Computed values

compound  space group  method  net magnetic moment [μB per atom]
nickel rhodium sulfide NiRhS4  P21/c, monoclinic  r2SCAN  0.00
magnesium iron vanadium oxide Mg6FeVO8  Cmmm, orthorhombic  r2SCAN+U  0.00
intermetallic Sc4Co3Ir  Pmmm, orthorhombic  r2SCAN  0.00
intermetallic Ba3CaMg  Cmcm, orthorhombic  r2SCAN  0.00
strontium manganese platinum oxide Sr2MnPtO6  I4/m, tetragonal  r2SCAN+U  0.34
intermetallic Hf2Zr3Ga3  P63/mcm, hexagonal  r2SCAN  0.00
molybdenum chromium boride Mo2CrB2  Immm, orthorhombic  r2SCAN  0.03
SnHfEuRaO6  F-43m, cubic  r2SCAN  0.70
intermetallic YCo2RuGa4  R-3m, rhombohedral  r2SCAN  0.00
CuMgP2O7  P-1  r2SCAN  0.00
calcium magnesium vanadium fluoride CaMg2VF8  Cmmm, orthorhombic  r2SCAN+U  0.25
Ca4Mn3RuSi4  P-4m2  r2SCAN  0.22
intermetallic TiAu3  Pmmn, orthorhombic  r2SCAN  0.00
KPu2S3  P63/mmc  r2SCAN+rVV10  1.83
intermetallic Sr2ZnAl  P21/m, monoclinic  r2SCAN  0.10
Ba2NbVO6  I4/mmm  r2SCAN+U  0.00
potassium plutonium selenide KPuSe2  R-3m, rhombohedral  r2SCAN+rVV10  1.25
CH5MnO4P  Pnma, orthorhombic  r2SCAN+rVV10  0.00
FeMg7Si4O16  P-1, triclinic  r2SCAN+U  0.14
V4CH3  R-3m, rhombohedral  r2SCAN  0.13
lanthanum cobalt germanide La3Co2Ge2  Immm, orthorhombic  r2SCAN  0.31
Mo2Mn2NaO10H3  C2/m, monoclinic  r2SCAN+U  0.00
iron nickel phosphide Fe7Ni5P4  P1, triclinic  r2SCAN  1.09
Na4LiCoF8  Cmmm  r2SCAN+U  0.00
potassium tungsten fluoride K2WF6  P42/mnm, tetragonal  r2SCAN+U  0.22
intermetallic RhPd14Cu  Amm2, orthorhombic  r2SCAN  0.43
uranium platinum germanide UPtGe  Pnma, orthorhombic  r2SCAN  0.00
intermetallic ScZr2Cu3  Cmmm, orthorhombic  r2SCAN  0.26
EuRuB4  Pbam  r2SCAN  1.04
NiPtCuGa  F-43m  r2SCAN  0.04
intermetallic Pd7Au2  P-31m, trigonal  r2SCAN  0.22
C20H26MnN4O12S2  P-1, triclinic  r2SCAN+rVV10  0.08